Simulation summary

- Sr3PbSe3S [Pm-3m]: G0W0@r²SCAN (with r²SCAN's spin-orbit coupling added) theoretical least direct gap by G0W0 with spin-orbit coupling 1.08 eV, theoretical excess of the least direct gap over the band gap by G0W0 with spin-orbit coupling 0.00 eV
- La2InAlO6 [P2_1/c]: HSE theoretical least direct gap 5.98 eV, theoretical band gap with spin-orbit coupling 5.73 eV, density 6.88 g/cm³, energy above competing phases 39 meV/atom
- Cs4ZnSe3 [P21/m], (100) surface: r²SCAN+rVV10 surface energy 0.24 J/m2
- La2Pt8As [Amm2]: r²SCAN formation energy -0.95 eV/atom
- CsLa2Te2F3 [R-3m]: r²SCAN theoretical least direct gap 2.49 eV, theoretical band gap with spin-orbit coupling 2.07 eV
- TlMnF3 [Pm-3m]: r²SCAN+U formation energy -2.58 eV/atom
- NaBa3SiS3 [Pban]: r²SCAN formation energy -1.81 eV/atom
- Hf3Ge2B4 [P-3m1]: r²SCAN bulk modulus 171 GPa